At the r2SCAN level, the (111) surface of Sr2ScInO4F2 (space group P21/c) (remark: perhaps lowered by a distortion) shows a surface energy γ of 0.9 J/m². At the r²SCAN+rVV10 level, the (311) surface of NaNO3 (space group P4332) shows a surface energy γ of 0.2 J/m². At the r2SCAN level, the CaAl$_3$(11$\bar{2}$3) surface (space group P6$_3$/mmc) shows a surface energy γ of 0.9 J/m². According to r2SCAN, the Ir$_2$ZnTe(001) surface (space group P4/nmm) has a surface energy γ of 0.1 J/m². At the r²SCAN+rVV10 level, the uranyl selenite(100) surface (space group P2$_1$/m) shows a surface energy γ of 0.2 J/m². At the r2SCAN level, the (101) surface of YOsIr (space group Amm2) shows a surface energy γ of 2.1 J/m². According to r²SCAN+rVV10, the (10-1) surface of ZnBe4Se5 (space group P21) has a surface energy γ of 0.6 J/m². At the r²SCAN+rVV10 level, the Na$_4$Sn$_3$GeP$_4$(10$\bar{1}$1) surface (space group P3m1) (remark: may be polar) shows a surface energy γ of 0.8 J/m². At the r²SCAN+U+rVV10 level, the vanadium oxysulfate(011) surface (space group Cc) (remark: may be polar) shows a surface energy γ of 1.0 J/m². According to r2SCAN, the Hf$_5$Pt$_2$In$_4$(201) surface (space group Pnma) has a surface energy γ of 1.6 J/m². According to r²SCAN+rVV10, the BaAl$_2$Te$_4$(100) surface (space group Fddd) has a surface energy γ of 0.5 J/m². At the r²SCAN+U+rVV10 level, the (110) surface of CuNO3 (space group Cc) (remark: may be polar) shows a surface energy γ of 0.4 J/m². At the r2SCAN level, the IrSiTe(001) surface (space group P2$_1$/c) shows a surface energy γ of 1.1 J/m². According to r2SCAN, the Fe$_2$PdPt(101) surface (space group P4/mmm) has a surface energy γ of 2.1 J/m². According to r2SCAN, the LuHf$_2$Pt$_3$Sn$_2$Bi(100) surface (space group Imm2) has a surface energy γ of 1.6 J/m². According to r2SCAN, the (211) surface of CuCd2ZnS4 (space group I-42m) has a surface energy γ of 0.5 J/m². At the r²SCAN+rVV10 level, the zincblende manganese(II) telluride(100) surface shows a surface energy γ of 0.5 J/m². At the LDA level, the TiAl$_2$Ge(001) surface (space group I4/mmm) shows a surface energy γ of 1.5 J/m². According to r2SCAN, the (011) surface of CuSbTe (space group Pnma) has a surface energy γ of 0.4 J/m². According to r2SCAN, the B20-type manganese monogermanide(210) surface has a surface energy γ of 1.0 J/m². According to r²SCAN+rVV10, the LaAgSb$_2$(112) surface (space group P4/nmm) has a surface energy γ of 0.9 J/m². According to r²SCAN+rVV10, the BaY$_2$Te$_4$(201) surface (space group Pnma) (remark: may be polar) has a surface energy γ of 0.7 J/m². At the r²SCAN+rVV10 level, the MoZn$_4$In$_7$Sn$_4$Sb$_{15}$Br(010) surface (space group P1) shows a surface energy γ of 0.5 J/m². According to r²SCAN+rVV10, the Pr$_3$IrTe$_4$(13$\bar{1}$) surface (space group Cc) has a surface energy γ of 0.8 J/m². According to r2SCAN, the (100) surface of L12 FePd3 (space group Pm-3m) has a surface energy γ of 1.9 J/m². At the r2SCAN level, the (10-1) surface of Li11AuMo6O24 (space group P1) shows a surface energy γ of 0.4 J/m². At the r2SCAN level, the NiHf$_{15}$O$_{32}$($\bar{3}$11) surface (space group P1) (no spin) (remark: may be polar) shows a surface energy γ of 1.4 J/m². At the r2SCAN level, the (10-11) surface of Cu3HfTa3O12 (space group R3c) shows a surface energy γ of 0.9 J/m². According to r2SCAN, the (331) surface of W2O5 (space group C2/c) has a surface energy γ of 1.2 J/m². At the r2SCAN level, the HgAl$_2$SiO$_6$(11$\bar{1}$) surface (space group C2) (remark: may be polar) shows a surface energy γ of 1.0 J/m². According to r2SCAN, the Nb$_{35}$ReN$_{18}$(310) surface (space group Cm) has a surface energy γ of 2.8 J/m². At the r2SCAN level, the (110) surface of L12 LaPb3 (space group Pm-3m) shows a surface energy γ of 0.6 J/m².